Computed values

MoO2Cl2 adsorbed on a full inhibitor layer of trimethoxy(phenyl)silane (bound by SiPh(OMe)3 + H* → SiC8H11O2* + CH4O; 1.8 per nm²) on non-crystalline Al2O3 with 7.2 surface OH groups per square nanometer (1.11 nm² cell, gas at 10 Pa) was studied in transition-state theory on optB88-vdW//r²SCAN+rVV10 (remark: not checked against measurements; one patch of a glass that a learned potential made; the slab has a lower form; with estimated vibrations), where its lg θ_eq for molecular adsorption at 400 °C, with no reactions considered equals -8.5.

(1-ethyl-1,4-cyclohexadiene)(ethylbenzene)ruthenium adsorbed on amorphous MoO3 with 4.1 OH per nm² (a model of molybdenum's native oxide) (1.46 nm² cell, gas at 10 Pa) was studied in transition-state theory on r²SCAN+rVV10 (remark: not checked against measurements; one patch of a glass that a learned potential made), where its lg θ_eq for molecular adsorption at 250 °C, with no reactions considered equals 0.0.